Calculated properties

[SevenNet-l3i5 (machine-learned potential)] Zn2Ge2C3 in R3m: stiffness matrix element C11 = 204.7 GPa, stiffness matrix element C12 = 123.0 GPa, stiffness matrix element C13 = 49.82 GPa, stiffness matrix element C33 = 204.8 GPa, stiffness matrix element C44 = 8.69 GPa
[SevenNet-0 (machine-learned potential)] Ba2OTe in R-3m: stiffness matrix element C11 = 46.56 GPa, stiffness matrix element C12 = 60.92 GPa, stiffness matrix element C13 = 38.33 GPa, stiffness matrix element C33 = 85.92 GPa, stiffness matrix element C44 = 14.42 GPa
[PET-OMat-S (machine-learned potential)] TiCoCuNi in P4mm: stiffness matrix element C11 = 169.5 GPa, stiffness matrix element C12 = 205.4 GPa, stiffness matrix element C13 = 110.3 GPa, stiffness matrix element C33 = 265.3 GPa, stiffness matrix element C44 = 75.58 GPa
[MACE-MPA-0 (machine-learned potential)] Ni2AgSn in F-43m (remark: doubtful: the cell is unstable against strain in DFT): stiffness matrix element C11 = 101.3 GPa, stiffness matrix element C12 = 131.0 GPa, stiffness matrix element C44 = 48.01 GPa
[MACE-MPA-0 (machine-learned potential)] Y2Ga3N5 in R-3m: stiffness matrix element C11 = 249.2 GPa, stiffness matrix element C12 = 127.1 GPa, stiffness matrix element C13 = 82.59 GPa, stiffness matrix element C33 = 324.4 GPa, stiffness matrix element C44 = 48.58 GPa
[PBEsol] Y2InGaN4 in R3m (remark: doubtful: the cell is unstable against strain in DFT): stiffness matrix element C11 = 146.3 GPa, stiffness matrix element C12 = 292.0 GPa, stiffness matrix element C13 = 95.34 GPa, stiffness matrix element C33 = 335.3 GPa, stiffness matrix element C44 = 58.07 GPa
[PBEsol] HfZrGeTiO8 in I-4, on the lattice of HfZrGeSiO8: stiffness matrix element C11 = 448.2 GPa, stiffness matrix element C12 = 232.5 GPa, stiffness matrix element C13 = 154.7 GPa, stiffness matrix element C33 = 354.8 GPa, stiffness matrix element C44 = 37.31 GPa
[AM05] calcium zirconium trioxide (CaZrO3) in P4mm (remark: doubtful: the cell is unstable against strain in DFT): stiffness matrix element C11 = 232.4 GPa, stiffness matrix element C12 = 54.86 GPa, stiffness matrix element C13 = 89.12 GPa, stiffness matrix element C33 = 110.9 GPa, stiffness matrix element C44 = -22.71 GPa